First-principles data

r²SCAN+D3(BJ) predicts that Mo2S3Te (Cm) has a ΔH_f of -0.9 eV atom⁻¹.

r2SCAN predicts that a Ge dopant on an Al site in AlInPAs (R3m, No. 160) (1 in 7) has a lattice parameter a of 4.117 angstrom, a c lattice constant of 19.98 angstrom, a mean dopant–neighbour distance over the 4 closest atoms of 2.531 angstrom and a volume change per atom of 0.867 %.

LDA gives a 2D slab of silver tetrachloroaluminate (C2/m, No. 12) (1 layer) a harmonic average of the effective mass of holes over crystal directions of 2.165 m0.

PBEsol gives the (11-20) surface plane of CdSiCTe (P3m1, No. 156) (7.7 Å film) a surface formation energy of 0.4 J m-2.

rev-vdW-DF2 predicts that a Hf dopant on a Bi site (3-fold site) in α-Bi2SeO5 (1 in 8) has a lattice parameter a of 11.01 angstrom, a lattice constant b of 16.34 angstrom, a c lattice constant of 5.527 angstrom, a mean dopant–neighbour distance over the 3 closest atoms of 2.075 angstrom and a volume change per atom of -3.347 %.

PBEsol predicts that a sheet of CrSBr has a maximum site-projected spin moment of 2.722 μB.

LDA gives a Sb dopant on a Se site (site 1 of 3) in MoTiSSe3 (P3m1, No. 156) (1 in 12) a near-Fermi-level density of states (DOS, window half-width ≈ 0.4 eV) of 0.346 states/eV per atom.

PET-MAD-S 1.6 (machine-learned potential) gives the (10-10) surface plane of molybdenum niobium arsenide (MoNbAs2) (P-3m1, No. 164) (11.5 Å film) a surface formation energy of 1.4 J m-2.